Within PET-OMAD-S+D3(BJ) (machine-learned potential), ZnCdS2 (space group P3m1, No. 156) is found to have a min. optical phonon freq. at Γ (imag. as negative) of 49.53 cm⁻¹.

SnCd2GeO6 (space group R3, No. 146) ((0001) plane strained biaxially by +1.6%) was studied in MACE-MPA-0 (machine-learned potential), where its ΔE vs. the undeformed cell equals 6.167 meV/atom and its direction-averaged in-plane stress σip (positive for tension) equals 4.792 GPa.